DFT results

[PBEsol] K2CuIrH6 (P-3m1), (0001)-plane biaxial strain: +1% (remark: without LO-TO splitting): highest zone-center phonon frequency = 1952 cm-1